Crystal; Space group; Functional; Remark; Result; experiment
zinc-blende cadmium oxide; -; DFT (r2SCAN); -; "mean phonon frequency 256 cm^-1; Debye temperature from the mean phonon frequency 490 K; maximum phonon gap 159 cm^-1; zero-point vibrational energy 47.5 meV per atom; specific heat at constant volume at 298 K 0.331 J/g·K"; CdO (NaCl structure, Fm-3m): Debye temperature 255 K (diffraction, neutral-atom scattering factors, X-ray Debye-Waller factors)
melilite-type K2CoV2O7; -; r²SCAN+U; -; "K phonon band center 119 cm^-1; Co phonon band center 204 cm^-1; V phonon band center 411 cm^-1; O phonon band center 423 cm^-1"; -
Ca2SnTe3; Immm; r²SCAN+rVV10; -; "Ca phonon band center 157 cm^-1; Sn phonon band center 73 cm^-1; Te phonon band center 88 cm^-1"; -
Nb6Co7 mu phase; -; DFT (r2SCAN); -; "Nb phonon band center 156 cm^-1; Co phonon band center 206 cm^-1"; -
TlAlSe2; I4/mcm; r²SCAN+rVV10; -; "Tl phonon band center 41 cm^-1; Al phonon band center 303 cm^-1; Se phonon band center 134 cm^-1"; -
Ta5AuS; F-43m; DFT (r2SCAN); -; "Ta phonon band center 134 cm^-1; Au phonon band center 116 cm^-1; S phonon band center 296 cm^-1"; -
2H-MoS2; P63/mmc; r²SCAN+rVV10; -; "Mo phonon band center 247 cm^-1; S phonon band center 321 cm^-1"; -
ordered Hf0.5Zr0.5O2; P-1; DFT (r2SCAN); -; "Hf phonon band center 165 cm^-1; Zr phonon band center 238 cm^-1; O phonon band center 457 cm^-1"; -
Hf4CoP; P4/mcc; DFT (r2SCAN); -; "Hf phonon band center 111 cm^-1; Co phonon band center 174 cm^-1; P phonon band center 260 cm^-1"; -
strontium orthostannate; Pbam; DFT (r2SCAN); -; "Sr phonon band center 156 cm^-1; Sn phonon band center 194 cm^-1; O phonon band center 389 cm^-1"; -
strontium hexaboride; Pm-3m; DFT (r2SCAN); -; "mean phonon frequency 614 cm^-1; Debye temperature from the mean phonon frequency 1178 K; maximum phonon gap 115 cm^-1; zero-point vibrational energy 114.2 meV per atom; specific heat at constant volume at 298 K 0.608 J/g·K"; Debye temperature 889 K
MgMnMo2N4; P2/c; DFT (r2SCAN); -; "Mg phonon band center 346 cm^-1; Mn phonon band center 179 cm^-1; Mo phonon band center 296 cm^-1; N phonon band center 553 cm^-1"; -
SbSiSe3; R-3; r²SCAN+rVV10; -; "Sb phonon band center 96 cm^-1; Si phonon band center 359 cm^-1; Se phonon band center 129 cm^-1"; -
CdRh2O4; Fd-3m; DFT (r2SCAN); -; "Cd phonon band center 130 cm^-1; Rh phonon band center 258 cm^-1; O phonon band center 492 cm^-1"; -
gallium(II) sulfide; R3m; r²SCAN+rVV10; -; "Ga phonon band center 177 cm^-1; S phonon band center 270 cm^-1"; -
CdAlAsSe; R3m; r²SCAN+rVV10; -; "Cd phonon band center 103 cm^-1; Al phonon band center 293 cm^-1; As phonon band center 171 cm^-1; Se phonon band center 156 cm^-1"; -
Ca2CuRuO6; P21/c; DFT (r2SCAN); -; "Ca phonon band center 217 cm^-1; Cu phonon band center 222 cm^-1; Ru phonon band center 240 cm^-1; O phonon band center 398 cm^-1"; -
AgAlTeSe; Cc; r²SCAN+rVV10; -; "Ag phonon band center 76 cm^-1; Al phonon band center 295 cm^-1; Te phonon band center 111 cm^-1; Se phonon band center 149 cm^-1"; -
CaIr(BO3)2; R-3; DFT (r2SCAN); -; "Ca phonon band center 215 cm^-1; Ir phonon band center 195 cm^-1; B phonon band center 871 cm^-1; O phonon band center 516 cm^-1"; -
ScSbO4; Cmmm; DFT (r2SCAN); -; "Sc phonon band center 289 cm^-1; Sb phonon band center 236 cm^-1; O phonon band center 461 cm^-1"; -
neodymium oxyselenide; P-3m1; DFT (r2SCAN); -; "Nd phonon band center 140 cm^-1; O phonon band center 378 cm^-1; Se phonon band center 144 cm^-1"; -
Zn8TeSe7; F-43m; DFT (r2SCAN); -; "Zn phonon band center 145 cm^-1; Te phonon band center 128 cm^-1; Se phonon band center 158 cm^-1"; -
3R-NbS2; R3m; r²SCAN+rVV10; -; "Nb phonon band center 196 cm^-1; S phonon band center 280 cm^-1"; -
Eu(OH)3; P63/m; DFT (r2SCAN); Force constants that were fitted to randomly displaced supercells do give a clearly imaginary mode, which these waves may have missed; "Eu phonon band center 129 cm^-1; O phonon band center 370 cm^-1; H phonon band center 1585 cm^-1"; -
ThPb3; Pm-3m; DFT (r2SCAN); -; "Th phonon band center 57 cm^-1; Pb phonon band center 68 cm^-1"; -
GdMoO4Br; P-1; DFT (r2SCAN); -; "Gd phonon band center 121 cm^-1; Mo phonon band center 298 cm^-1; O phonon band center 426 cm^-1; Br phonon band center 99 cm^-1"; -
scandium(III) sulfide; C2/m; DFT (r2SCAN); -; "Sc phonon band center 210 cm^-1; S phonon band center 242 cm^-1"; -
Bi2CoRuO8; Cmmm; r²SCAN+U; -; "mean phonon frequency 325 cm^-1; Debye temperature from the mean phonon frequency 624 K; maximum phonon gap 42 cm^-1; zero-point vibrational energy 60.5 meV per atom; specific heat at constant volume at 298 K 0.337 J/g·K"; -
Li4Sr3Si2N6; C2/m; DFT (r2SCAN); -; "Li phonon band center 431 cm^-1; Sr phonon band center 132 cm^-1; Si phonon band center 494 cm^-1; N phonon band center 487 cm^-1"; -
silver hexafluoroantimonate; R-3; DFT (r2SCAN); -; "Ag phonon band center 77 cm^-1; Sb phonon band center 240 cm^-1; F phonon band center 304 cm^-1"; -
BaPt(SO4)2; C2/m; DFT (r2SCAN); -; "Ba phonon band center 89 cm^-1; Pt phonon band center 142 cm^-1; S phonon band center 675 cm^-1; O phonon band center 514 cm^-1"; -
BaNiTeO6; P312; r²SCAN+U; -; "Ba phonon band center 96 cm^-1; Ni phonon band center 360 cm^-1; Te phonon band center 250 cm^-1; O phonon band center 466 cm^-1"; -